{"formula": "clean (0001) facet of Ru", "case": "reaction HfCp(NMe2)3 → Hf(C5H5)(NMe2)2* + NMe2* (HfCp(NMe2)3 = (cyclopentadienyl)tris(dimethylamido)hafnium) at a full inhibitor layer of thiophene (bound by thiophene → C4H4S*; 2.5 per nm²), 1.57 nm² cell", "xc": "optB88-vdW//r2SCAN+rVV10", "remark": "not checked against measurements", "transition-state energy referenced to the reactants at infinite separation [eV]": 1.35, "transition-state energy relative to the adsorbed state [eV]": 2.46, "transition-state energy difference between the inhibited and uninhibited surfaces (inhibited − uninhibited, each at its best site) [eV]": 3.06, "reaction energy from the separated reactants to the adsorbed products [eV]": 0.69}
{"formula": "a-Al2O3 (7.2 OH/nm²)", "case": "reaction O-[C3H9Si]* + GaCl3 → O-GaCl2* + [C3H9Si]Cl at a full inhibitor layer of (dimethylamino)trimethylsilane (bound by SiMe3(NMe2) + H* → SiC3H9* + C2H7N; 2.7 per nm²), less one molecule per cell,, 1.11 nm² cell", "xc": "rev-vdW-DF2//r2SCAN+rVV10", "remark": "not checked against measurements; one patch of a glass that a learned potential made; the slab has a lower form", "transition-state energy referenced to the reactants at infinite separation [eV]": -0.01, "transition-state energy relative to the adsorbed state [eV]": 1.91, "reaction energy from the separated reactants to the adsorbed products [eV]": -0.29, "net reaction energy with reactants and products at infinite separation [eV]": -0.04}
{"formula": "amorphous SiO2 with 4.1 OH per nm²", "case": "reaction O-H* + Ru(cymene)(chd) → O-Ru(cymene)(chd·H)* (Ru(cymene)(chd) = (1,3-cyclohexadiene)(p-cymene)ruthenium) at a full inhibitor layer of (dimethylamino)trimethylsilane (bound by SiMe3(NMe2) + H* → SiC3H9* + C2H7N; 2.8 per nm²), 1.45 nm² cell", "xc": "HSE06-D3(BJ)//r2SCAN+rVV10", "remark": "not checked against measurements; a spectator ligand has slipped on or left its metal; one patch of a glass that a learned potential made; the slab has a lower form", "transition-state energy referenced to the reactants at infinite separation [eV]": 2.55, "transition-state energy relative to the adsorbed state [eV]": 3.28, "transition-state energy difference between the inhibited and uninhibited surfaces (inhibited − uninhibited, each at its best site) [eV]": 3.20, "reaction energy from the separated reactants to the adsorbed products [eV]": 1.51}
{"formula": "bare Cu(111)", "case": "reaction Ru(tmm)(CO)3 → Ru(tmm)(CO)2* + CO* (Ru(tmm)(CO)3 = tricarbonyl(trimethylenemethane)ruthenium) at a full inhibitor layer of benzotriazole (bound by benzotriazole → C6H4N3* + ½ H2; 4.7 per nm²), less one molecule per cell,, 1.48 nm² cell", "xc": "optB88-vdW//r2SCAN+rVV10", "remark": "not checked against measurements; the inhibitors move aside, over an unknown barrier", "transition-state energy referenced to the reactants at infinite separation [eV]": 1.78, "transition-state energy relative to the adsorbed state [eV]": 2.52, "transition-state energy difference between the inhibited and uninhibited surfaces (inhibited − uninhibited, each at its best site) [eV]": 1.82, "reaction energy from the separated reactants to the adsorbed products [eV]": 1.74}
{"formula": "pristine TiN(100)", "case": "reaction [C4H7O]* + MoO2Cl2 → Cl* + [C4H7O]MoO2Cl* at a full inhibitor layer of butanal (bound by butanal → C4H7O* + ½ H2; 5.6 per nm²), 1.78 nm² cell", "xc": "rev-vdW-DF2//r2SCAN+rVV10", "remark": "not checked against measurements; the top may be a constrained point on the way into the layer", "transition-state energy referenced to the reactants at infinite separation [eV]": 0.66}
{"formula": "amorphous HfO2 with 6.7 OH per nm²", "case": "reaction O-H* + Hf(NMe2)4 → O-Hf(NMe2)3* + HNMe2 (Hf(NMe2)4 = tetrakis(dimethylamido)hafnium) at a full inhibitor layer of benzenethiol (bound by PhSH + OH* → C6H5S* + H2O; 4.2 per nm²), 1.19 nm² cell", "xc": "optB88-vdW//r2SCAN+rVV10", "remark": "not checked against measurements; from a constrained structure, not a true saddle; one patch of a glass that a learned potential made", "transition-state energy referenced to the reactants at infinite separation [eV]": 2.04, "transition-state energy relative to the adsorbed state [eV]": 3.04, "transition-state energy difference between the inhibited and uninhibited surfaces (inhibited − uninhibited, each at its best site) [eV]": 4.05}
{"formula": "amorphous Si3N4, surface groups: 4.3 NH2/nm² + 4.3 NH/nm²", "case": "reaction N-H* + Hf(NMe2)4 → N-Hf(NMe2)3* + HNMe2 (Hf(NMe2)4 = tetrakis(dimethylamido)hafnium) at a full inhibitor layer of butyltrihydroxysilane (bound by Si(nBu)(OH)3 + NH2* → SiC4H11O3* + NH3; 3.4 per nm²), 1.16 nm² cell", "xc": "HSE06-D3(BJ)//r2SCAN+rVV10", "remark": "not checked against measurements; from a constrained structure, not a true saddle; its edge-sharing tetrahedra may be unusually reactive; one patch of a glass that a learned potential made; the slab has a lower form", "transition-state energy referenced to the reactants at infinite separation [eV]": 6.38, "transition-state energy relative to the adsorbed state [eV]": 7.16, "transition-state energy difference between the inhibited and uninhibited surfaces (inhibited − uninhibited, each at its best site) [eV]": 7.31}
{"formula": "clean (110) facet of W", "case": "reaction Ta(NtBu)(NMe2)3 → C10H26N4Ta* + H* (by C-H scission; Ta(NtBu)(NMe2)3 = (tert-butylimido)tris(dimethylamido)tantalum) at a full inhibitor layer of aniline (bound by aniline → C6H6N* + ½ H2; 2.0 per nm²), 1.48 nm² cell", "xc": "r2SCAN+rVV10", "remark": "not checked against measurements", "transition-state energy referenced to the reactants at infinite separation [eV]": -0.58, "transition-state energy relative to the adsorbed state [eV]": 0.57, "transition-state energy difference between the inhibited and uninhibited surfaces (inhibited − uninhibited, each at its best site) [eV]": 3.45, "reaction energy from the separated reactants to the adsorbed products [eV]": -1.49}
{"formula": "clean (110) facet of Mo", "case": "reaction Mo(cht)(CO)3 → Mo(cht)(CO)2* + CO* (Mo(cht)(CO)3 = tricarbonyl(cycloheptatriene)molybdenum) at a full inhibitor layer of 3-hexyne (bound by hexyne → C6H9* + ½ H2; 3.3 per nm²), less one molecule per cell,, 1.54 nm² cell", "xc": "optB88-vdW//r2SCAN+rVV10", "remark": "not checked against measurements; a spectator ligand has slipped on or left its metal; from a constrained structure, not a true saddle", "transition-state energy referenced to the reactants at infinite separation [eV]": -1.82, "transition-state energy difference between the inhibited and uninhibited surfaces (inhibited − uninhibited, each at its best site) [eV]": 2.83}
{"formula": "a-TiO2 (4.1 OH/nm²)", "case": "reaction Ru(tmm)(CO)3 → Ru(tmm)(CO)2* + CO (Ru(tmm)(CO)3 = tricarbonyl(trimethylenemethane)ruthenium) at a full inhibitor layer of bis(dimethylamino)dimethylsilane (bound by SiMe2(NMe2)2 + H* → SiC4H12N* + C2H7N; 2.0 per nm²), less one molecule per cell,, 1.46 nm² cell", "xc": "r2SCAN+rVV10", "remark": "not checked against measurements; one patch of a glass that a learned potential made", "transition-state energy referenced to the reactants at infinite separation [eV]": 0.98, "transition-state energy relative to the adsorbed state [eV]": 1.77, "transition-state energy difference between the inhibited and uninhibited surfaces (inhibited − uninhibited, each at its best site) [eV]": 0.00, "reaction energy from the separated reactants to the adsorbed products [eV]": 0.67, "net reaction energy with reactants and products at infinite separation [eV]": 0.68}